Q: What does RPBE ΔSCF on r2SCAN+rVV10 geometries give for a C atom (in C5H5Co; bonded to H, 2 C and Co; one of 5 alike) of the adsorbed product of the step Co(C5H5)(CO)* → Co(C5H5)* + CO* (earlier: CoCp(CO)2 dissociates at its bond to CO) on clean Mo(110) (coverage 0.89 per nm²) (remark: its lab check passed, but had no case like this; the product may have lower forms)?
A: The carbon 1s electron binding energy below the Fermi level after calibration against a single experimental peak is 284.25 eV.

Task: estimate the LAK on r2SCAN geometries result for ZnO:Be (P63mc, [Be] = 1.2×10²¹ cm⁻³, 2.78% of Zn sites) (periodic array of neutral dopants, at the undoped r2SCAN lattice, no spin-orbit coupling) (remark: the same calculation in HSE06 missed its lab check).
Answer: theoretical Δ(EC − EV) on doping for the host-like band edges 0.052 eV

Q: What does rev-vdW-DF2//r2SCAN+rVV10 give for acetic acid adsorbed on hydroxylated monoclinic HfO2(-111), with 2.3 terminal OH and 2.3 bridging OH per nm² (coverage 0.76 per nm², reacted: split into C2H3O2 (on Hf) and H (on O), 1 O-H bond opened) (remark: not checked against measurements; other products may be lower)?
A: The reactive adsorption energy E_ads vs. gas-phase adsorbate (more negative = stronger binding) is -2.20 eV.

Q: What does r2SCAN give for F on O's site in amorphous InGaZnO4 (at an O site originally bonded to Ga at 1.86 Å, Zn at 1.97 Å, In at 2.21 Å, Fermi level at the conduction band minimum, against ½F2 and ½O2) (remark: a learned potential made the glass; not checked against measurements; one site in one model; in a larger cell the conduction band may take its electrons; includes a lasting rearrangement of the glass)?
A: The formation energy in charge state -1 is 1.01 eV.

Q: What does r2SCAN+rVV10 give for the ligand transfer F* + TiCl4 → Cl* + TiFCl3, which hands Cl to a top Zn atom (originally bonded to 4 F and 1 O) on fluorinated wz-ZnO(10-10), 11.9 F nm⁻² (1.34 nm² cell) (remark: not checked against measurements; a ligand has nearly transferred in the adsorbed state; the surface is metastable, as it has a lower form)?
A: The adsorption energy E_ads prior to reaction, with negative values for exothermic adsorption is -1.68 eV.

Q: What does LAK on r2SCAN geometries give for an O atom (bonded to 3 In and 1 Zn at 1.98 to 2.19 Å) in amorphous In-Ga-Zn-O (In:Ga:Zn = 4:2:3) (defect-free, quenched sample 4) (remark: such values missed their lab check; a learned potential made the glass)?
A: The nuclear quadrupole coupling constant C_Q of ¹⁷O is -2.65 MHz.

Task: estimate the transition-state theory on r2SCAN+rVV10 result for (cyclopentadienyl)tris(dimethylamido)hafnium adsorbed on a full inhibitor layer of benzenethiol (bound by PhSH + NH2* → C6H5S* + NH3; 3.4 per nm²) on amorphous Si3N4 with 4.3 NH2 and 4.3 NH per 100 Å² of surface (1.16 nm² cell) (remark: not checked against measurements; one patch of a glass that a learned potential made; the slab has a lower form; with estimated vibrations).
Answer: common logarithm of k_des in s⁻¹ for the molecularly adsorbed species leaving intact at 150 °C 11.7

Task: estimate the r2SCAN+rVV10 result for a free-standing (111) slab of polar orthorhombic (Pca21) ZrO2 with 5 cation layers (polar axis c, with 1 × (O replaced by N on the positive face and O replaced by F on the negative face) per 46 Å² cell) (remark: not checked against measurements; the k-mesh can miss a band edge).
Answer: ionization potential E_vac − E_VBM at the positively polarized surface 6.68 eV, IP on the negative side of the polarization 6.99 eV, electron affinity (positive polarization face) 2.51 eV, EA (negative polar face) 2.82 eV and theoretical energy band gap (counting any surface states) 4.17 eV

Q: What does ωB97M(2)//PBE0-D3(BJ) give for the gas-phase reaction Zn(NMe2)2 → Zn(NMe2) + NMe2 (remark: not checked against measurements)?
A: The BDE at 298 K is 299.4 kJ mol⁻¹.

Q: What does RPBE//rev-vdW-DF2 give for the reaction CH2NH2* → CH2* + NH2* on Mo/N-terminated β-Mo2N(001) (remark: the program warned about an electronic state)?
A: The activation energy from the adsorbed reactant is 1.27 eV.

Task: estimate the RPBE//r2SCAN+rVV10 result for the removal of one surface atom as AlF3(g) on initially bare NiAl(110), after adsorbing 13.0 F per nm² (0.92 nm² cell) (remark: not checked against measurements; a rebuilt layer, which a real surface needn't reach; an upper bound).
Answer: removal energy of the most easily removed site found, with surface species providing any ligands 1.58 eV

Q: What does r2SCAN give for the recoil ejection of O from the surface of α-quartz SiO2(0001) with 9.7 F per nm² (kick along the outward normal to the O atom, which has 2 O-Si bonds to the surface and lies 1.87 Å below the highest atom, 1.44 nm² cell at 0 K)?
A: The mean length of its O-Si bonds to the surface (before the kick) is 1.60 Å, the Bader charge on the kicked O atom before the kick is -1.61 e and the average net atomic charge (Bader) per Si atom bonded to it before the recoil is applied is 3.25 e.

Q: What does scalar-relativistic MP2 give for a single gas-phase pair of neutral Mn and Se atoms (lowest electronic state found, classical scattering by the repulsive part of the potential, by centre-of-mass energy) (remark: not checked against measurements; less sure, as one determinant describes the pair poorly)?
A: The transport cross-section σtr at E = 100 eV is 3.73 Å², the transport cross-section σtr at E = 300 eV is 2.33 Å² and the transport cross-section σtr at E = 1000 eV is 1.22 Å².

Task: estimate the PBEsol on HSE06 geometries result for Si on In's site next to interstitial O in bixbyite In2O3 [Ia-3] (charge 0, spin 1/2, on the In site with 6 O at a mean 2.19 Å, about C1 symmetry, nucleus: O with 4 In at 2.14 to 2.28 Å, 2.6 Å from the atom with the most spin) (remark: this charge is never the stable one).
Answer: ¹⁷O isotropic hyperfine coupling constant -7.02 MHz, electron–nuclear dipolar coupling constant T for ¹⁷O (A∥ = A_iso + 2T) -6.93 MHz, quadrupolar coupling constant χ of oxygen-17 1.75 MHz and net spin within the atom's Voronoi cell 0.041 electrons

Task: estimate the r2SCAN+rVV10 result for a Cl atom (in Cl3Hf; bonded to Hf, and to 2 La of the surface) of the adsorbed product of the step HfCl4 → HfCl3* + Cl* on bare hexagonal La2O3(0001) (coverage 0.83 per nm²) (remark: the product may have lower forms).
Answer: Cl-Hf bond distance 2.63 Å, shortest Cl–La bond length to the surface 3.06 Å, maximum Cl–La bond distance to the substrate 3.36 Å and vertical position with respect to the top non-H surface atom prior to adsorption 1.8 Å

Q: What does r2SCAN with spin–orbit coupling + Boltzmann transport with a constant relaxation time give for rhombohedral Sr2N [R-3m, #166] (r2SCAN structure) (remark: the same calculation in r2SCAN missed its lab check on Hall coefficients for a constant mean free path; without dispersion, so weakly bound layers or chains may lie too far apart; so anisotropic that a polycrystal's value can lie far from the mean)?
A: The ordinary low-field Hall coefficient RH for B ∥ a at 295 K (negative for electrons) is -8.42 ×10⁻¹⁰ m³/C, the weak-field ordinary Hall constant at 295 K for a c-axis field (positive if hole-like) is -5.87 ×10⁻¹⁰ m³/C and the direction-averaged ordinary low-field Hall coefficient RH at 295 K (negative for electrons) is -7.57 ×10⁻¹⁰ m³/C.

Q: What does HSE06 give for amorphous indium zinc oxide (1:1 In:Zn) with one O replaced by N (at an O site originally bonded to In at 2.10 Å, In at 2.14 Å, In at 2.17 Å, In at 2.18 Å, Fermi level at the conduction band minimum, against ½N2 and ½O2) (remark: a learned potential made the glass; not checked against measurements, and a related check on crystals missed; a single hole may be bound too weakly; one site in one model)?
A: The formation energy in charge state 0 is 5.02 eV.

Task: estimate the r2SCAN-D4/SMD//B3LYP-D4 result for the aqueous oxidation of the Ge-Ge bond of GeH(SiH3)2-GeH3 (a cluster model of SiGe) by HO2⁻ (3 further explicit waters, etchant at 1 mol/L, an alternative to the lowest path found, one-step oxidation) (remark: this method missed its lab check; ωB97M-V's barriers for Ge and SiGe are far above those from measured etch rates).
Answer: effective activation Gibbs energy at 25 °C (maximum rise above the lowest preceding minimum, reactants included) 78.7 kJ mol⁻¹

Q: What does r2SCAN+rVV10 give for defective monoclinic Hf0.25Zr0.75O2 (P21/c) containing non-charge-compensated O vacancies, 6.25% of O sites (stress-free, one quasi-random Zr24Hf8O60 cell) (remark: not checked against measurements)?
A: The shortest axis of the pseudocubic unit cell is 5.102 Å, the intermediate edge length of the pseudocubic cell is 5.222 Å and the max(apc, bpc, cpc) is 5.250 Å.

Task: estimate the ωB97M-V//ωB97X-D3(BJ) result for the gas-phase dissociation GaMe2(SH)⁻ → GaMe(SH)⁻ + CH3 (remark: not checked against measurements).
Answer: dissociation energy D_0 1.68 eV

In the lab, Al3Ta (phase not stated) shows a work function of 3 eV (1500 K, approximate).
Task: estimate the RPBE//rev-vdW-DF2 result for tetragonal Al3Ta(211) surface [I4/mmm, #139] (outer planes as cut: Al/Al/Ta/Al at depths of 0.0/0.4/0.8/1.3 Å, axes: 3.8 × 3.8 × 8.6 Å) (remark: not checked against measurements).
Answer: workfunction 4.37 eV

Q: What does HSE06 give for Cd_Ga in free-standing monolayer GaS (remark: a lower bound, as the guest's own compounds aren't counted; not checked against measurements)?
A: The formation energy of the neutral defect (Ga-rich, Cd from hcp Cd) is 1.51 eV and the formation energy of the neutral defect (S-rich, Cd from hcp Cd) is -0.04 eV.

Q: What does r2SCAN give for a Hf atom (bonded to 7 O at 2.06 to 2.24 Å; 5.5 Å into the orthorhombic Hf0.5Zr0.5O2 from the electrode's outer plane that the polarization points away from) in a stack of o-Hf0.5Zr0.5O2 layer with TiN(111) contacts on both sides and a surplus of 5.6 O atoms per nm² (remark: one small model of the interface; the oxide has a head-to-head domain wall)?
A: The hafnium net charge from Bader partitioning of the ground-state density is 2.74 e.

Q: What does RPBE on r2SCAN geometries give for Au interstitial migration in orthorhombic TiSi2 [Fddd, #70] (axes a < b < c) (remark: not checked against measurements)?
A: The migration energy along [110] is 0.83 eV, the Em (3D) is 0.92 eV and the E_sol of Au at the highest saddle point (μ_Au = E_bulk) is 4.06 eV.

Task: estimate the rev-vdW-DF2 result for CH2NCH2 adsorbed at the Ni-terminated (100) face of δ-Ni2Si, with axes b < a < c (remark: this method missed its lab check).
Answer: E_f [CH4(g)/NH3(g)/H2(g) reference] 2.20 eV

Task: estimate the PBE0-D3(BJ)/SMD//B3LYP-D4 result for Si-Si oxidation in the Si(SiH3)2(OH)-SiH3 silicon cluster model by H2O2(aq) (no further explicit waters, etchant at 1 mol/L, one-step oxidation) (remark: this method missed its lab check).
Answer: relative Gibbs energy of the pre-reactive complex (25 °C, separated reactants as zero) 19.4 kJ mol⁻¹ and product-complex free energy at 25 °C, referenced to the free reactants -486.4 kJ mol⁻¹

Q: What does HSE06 on r2SCAN geometries give for an O atom (bonded to 2 In and 2 Zn; 3.54 Å from the defect) at interstitial H (charge -1; as a hydroxyl; nearest metals Zn at 2.6 Å, In at 2.6 Å, In at 2.7 Å, Ga at 3.0 Å and Ga at 3.1 Å) in amorphous In-Ga-Zn-O (In:Ga:Zn = 1:3:2) (remark: such values missed their lab check; a learned potential made the glass; metals trap two of the electrons, and in HSE06 such forms are almost never as stable as charge +1)?
A: The nuclear quadrupole coupling constant C_Q of ¹⁷O is 2.89 MHz.

Q: What does r2SCAN+rVV10 give for Br2 on freestanding 1L-MoS2 (coverage 0.72 per nm², intact)?
A: The total Bader charge summed over the adsorbate atoms, net of nuclear charge is -0.11 e and the VL shift upon adsorption is 0.44 eV.

Task: estimate the RPBE//r2SCAN+rVV10 result for the reaction AlCH3(g) → AlCH3* (adsorption of a growth species) on clean AlN(10-10) (1.23 nm² cell) (remark: not checked against measurements).
Answer: energy of the adsorbed system relative to the separated surface and adsorbate -2.36 eV

Q: What does r2SCAN give for Ti diffusion by exchange with a vacancy in tetragonal MoSi2 [I4/mmm, #139] (on Mo's site, paired with a vacancy of Mo) (remark: not checked against measurements; may not be converged with the cell's size; a structure wasn't relaxed in its final electronic state)?
A: The impurity–vacancy binding energy (positive if attractive) is 0.05 eV.

Q: What does DD-RSH-CAM give for Ti-site Y in anatase TiO2 (remark: this charge state isn't settled)?
A: The shortest Y–O separation, defect charge 0 is 2.13 Å, the off-center distance of the Y dopant, charge state 0 is 0.04 Å, the shortest Y–O separation, defect charge -1 is 2.13 Å and the off-center distance of the Y dopant, charge state -1 is 0.00 Å.

Task: estimate the r2SCAN + dilute-defect thermodynamics result for monoclinic CuAl [C2/m, #12] (0.2 at.% excess Al, cell with β = 125°) (remark: this method missed its lab check on diffusion in compounds).
Answer: effective activation energy for Al vacancy-mediated diffusion along the a axis at 300 °C (formation + migration) 2.24 eV, effective activation energy for Cu vacancy-mediated diffusion along the a axis at 300 °C (formation + migration) 1.62 eV, Ea,eff(Al_i, ∥a, 300 °C), formation plus migration 1.91 eV and Ea,eff(Cu_i, ∥a, 300 °C), formation plus migration 2.36 eV